Simulation summary

The (F_{O} + Zr_{In}) complex in bixbyite indium sesquioxide (No. 206) was studied in PBE0, where its pairing energy (positive means attraction) for F_{O}• + Zr_{In}• → (F_{O}–Zr_{In})•• equals -0.47 eV.